First-principles data

1. hydroxylated wurtzite ZnO(0001) surface with 5.6 OH per nm² in bridge sites, surface Zn atom (bonded to 4 O; 1.2 Å below the adsorbate-free surface's top heavy atom; one of 3 alike) beside the adsorbed product of the step O-H* + WF6 → O-WF5* + HF, adsorption density 0.92 nm⁻²: PBEsol ΔSCF on r2SCAN+rVV10 geometries (remark: its lab check passed, but had no case like this; the slab has an unscreened polarization field; the slab's own field lowers the top's lines by roughly 0.2 eV against the substrate's; the product may have lower forms) binding energy offset of the zinc 2p3/2 photoemission peak from the substrate's own peak 0.47 eV
2. bare a-InGaZnO4, surface Zn atom (bonded to 3 O, and to N of the adsorbate; 1.6 Å below the adsorbate-free surface's top heavy atom) beside reacted Ti(NMe2)4 (split into C6H18N3Ti (on O and Zn) and C2H6N (on Ga)), adsorption density 0.86 nm⁻²: r2SCAN ΔSCF on r2SCAN+rVV10 geometries (remark: its lab check passed, but had no case like this; one small patch, and a learned potential made the glass; other products may be lower) binding energy offset of the zinc 2p3/2 photoemission peak from the substrate's own peak -0.07 eV, initial-state contribution to the substrate-referenced zinc 2p3/2 binding-energy shift 0.04 eV, ΔBE_final(Zn 2p3/2) vs. substrate peak -0.11 eV